DFT results

CsLiIrF6 (space group P312); r²SCAN shifted to the HSE06 gap; ordinary refractive index at 589 nm 1.58; n (E ∥ c, λ = 589 nm) 1.54
C11H18Cl3N3O3 (space group Pc); r²SCAN+rVV10; energy offset between the first and second valence bands 0.00 eV
Y2RuAuAl4 (space group Amm2); r²SCAN; σ_abs/V for a small spherical nanoparticle in water at λ = 400–700 nm 16 μm²/μm³; σ_abs/V for a small spherical nanoparticle in water at λ = 700–1350 nm 5.6 μm²/μm³
trigonal AgPbBiF₆ (space group P-31c); r²SCAN; electron density-of-states effective mass 2.9 m₀; effective density of states for electrons at T = 300 K 1.3e+20 cm^-3; spacing of the two lowest CBs 0.10 eV; hole mass 8.5 m₀; hole DOS effective mass 9.5 m₀; N_V (300 K) 7.4e+20 cm^-3
RaY2NiO5 (space group Immm); r²SCAN+U; electron band mass 0.78 m₀
triclinic GeTeCl (space group P-1); r²SCAN+rVV10; shortest Ge–Cl bond length 2.28 angstrom; NN Te–Te separation 2.75 angstrom
Pt2VAl (space group P4/mmm); r²SCAN; average interband ε₂ between 800 and 2500 nm 31
tetragonal BaMg₄Sn₂ (space group P4₂/mnm); r²SCAN; reflectivity for light of wavelength 450 nm 58 %; reflectivity for light of wavelength 550 nm 60 %; reflectivity for light of wavelength 633 nm 57 %; reflectivity for light of wavelength 650 nm 57 %
hexagonal CaMg₆In₄ (space group P-6m2); r²SCAN; D(E_F) 0.31 per eV per atom
hexagonal Mg₆PtGa₂ (space group P-62m); r²SCAN; ρλ product along the least favorable axis 15.1 ×10⁻¹⁶ Ω m²
AgMnF6 (space group I4/mmm); r²SCAN+U; highest spin moment in any atom-centred sphere 2.57 Bohr magnetons
KRhO2 (space group P63/mmc); r²SCAN; average partial charge on potassium by Bader partitioning 0.82 e; average partial charge on rhodium by Bader partitioning 1.27 e; average partial charge on oxygen by Bader partitioning -1.04 e
monoclinic C₁₀H₁₈N₂O₆Zn₂ (space group P2₁/c); r²SCAN+rVV10; bulk-to-shear modulus ratio 2.19; speed of sound (longitudinal) 4.59 km s⁻¹; transverse elastic wave velocity v_t 2.45 km s⁻¹; mean sound speed 2.73 km s⁻¹; Θ_D 408 K; glass limit of κ_lat 1.3 W/(m K)
tetragonal FeVAsO₆ (space group P4₂nm); r²SCAN+U; conduction-band effective mass parallel to the ab plane 4.8 m₀
orthorhombic ZrW₂B₄ (space group Immm); r²SCAN; density of states at the Fermi energy including spin-orbit interaction 0.28 per eV per atom; cohesive energy including spin-orbit coupling 7.11 eV atom⁻¹
monoclinic La₂Mo₃O₁₂ (space group C2/c); r²SCAN; shortest Mo–O bond length 1.74 angstrom; shortest La–O bond length 2.46 angstrom